Calculations on alpha-quartz silica (+1% biaxial strain in the (0001) plane) with PET-OMat-S+D3(BJ) (machine-learned potential) yield a lowest ω_opt(Γ) (< 0 if imaginary) of 124.6 cm^-1.
Calculations on tetragonal CaI2O2Zr in No. 99 with SevenNet-0+D3(BJ) (machine-learned potential) yield a lowest ω_opt(Γ) (< 0 if imaginary) of 60.06 cm^-1.
With r2SCAN+rVV10, we obtain for rhombohedral BiLi2NbO6 in No. 148 a lowest ω_opt(Γ) (< 0 if imaginary) of 119.3 cm^-1.
Calculations on trigonal Cd2Hg2S3Se in No. 156 (-1% biaxial strain in the (10-10) plane) with PET-OMat-S (machine-learned potential) yield a lowest ω_opt(Γ) (< 0 if imaginary) of 23.63 cm^-1.
Calculations on SnSi2Ge3 in Imm2 (-1.2% biaxial strain in the (001) plane) with GFN1-xTB (tight binding) yield a lowest ω_opt(Γ) (< 0 if imaginary) of 49.17 cm^-1.
With LDA, we obtain for trigonal HgSeTeZn in No. 156 a lowest ω_opt(Γ) (< 0 if imaginary) of 23.67 cm^-1.
Calculations on orthorhombic Hf2O6SnSr in No. 38 with MACE-MPA-0 (machine-learned potential) yield a lowest ω_opt(Γ) (< 0 if imaginary) of -78.83 cm^-1.
Calculations on K3Br2I in I4/mmm with MACE-MPA-0 (machine-learned potential) yield a lowest ω_opt(Γ) (< 0 if imaginary) of 32.02 cm^-1.
Calculations on wurtzite indium phosphide in No. 186 (+4.5% uniaxial strain along [0001]) with Vashishta (force field) yield a lowest ω_opt(Γ) (< 0 if imaginary) of 74.01 cm^-1.
With rigid-ion Morse (force field), we obtain for orthorhombic CaMgO6Ti2 in No. 44 a lowest ω_opt(Γ) (< 0 if imaginary) of 81.65 cm^-1.
With PBEsol, we obtain for zinc-blende gallium phosphide in No. 216 (-2% uniaxial strain along [110]) a lowest ω_opt(Γ) (< 0 if imaginary) of 357.6 cm^-1.
Calculations on D03 Fe3Ga with PBEsol yield a lowest ω_opt(Γ) (< 0 if imaginary) of 214.0 cm^-1.
Calculations on cubic Hf3InN4 in No. 221 with PBE yield a lowest ω_opt(Γ) (< 0 if imaginary) of 117.3 cm^-1.
With PBE, we obtain for Be4Se3S in P-43m (-3% biaxial strain in the (111) plane, other dimensions held) a lowest ω_opt(Γ) (< 0 if imaginary) of 140.8 cm^-1 and a mean electronic dielectric constant ε∞ of 5.934.
With PET-MAD-S 1.6 (machine-learned potential), we obtain for trigonal BeSeTeZn in No. 156 a lowest ω_opt(Γ) (< 0 if imaginary) of 67.42 cm^-1.
With PET-OMat-S (machine-learned potential), we obtain for tetragonal SSeSn4Te2 in No. 123 a lowest ω_opt(Γ) (< 0 if imaginary) of -116.6 cm^-1.